We ran r2SCAN+U on CeMoO4Br (Pc) and found that its incompressibility is 72 GPa.
We ran r2SCAN meta-GGA on Hf<sub>2</sub>TaNb<sub>5</sub> (I4/mmm) and found that its hyperbolic bandwidth is 0.00 eV and its interband ε<sub>2</sub> averaged over 800–2500 nm is 36.
When Cs<sub>4</sub>NpBr<sub>7</sub> (C2/m) is calculated with r2SCAN+rVV10, the electron DOS mass m<sub>de</sub> is 7.6 m_e, the effective density of states in the conduction band at room temperature is 5.2e+20 per cm³, the energy separation to the next conduction band of the same spin is 0.00 eV, the energy distance to the bottom of the conduction band of opposite spin is 0.81 eV, the m<sub>h</sub> is 4.1 m_e and the m<sub>dh</sub>* is 5.0 m_e.
We ran r2SCAN meta-GGA on YRh<sub>6</sub>Ge<sub>3</sub>Si (P-6m2) and found that its density of states at the Fermi level is 0.35 per eV per atom.